DFT results

We ran r2SCAN+rVV10 on orthorhombic MgCd2Se2S (Cmc2_1) and found that its calculated Eg (nonpolar reference) is 1.22 eV.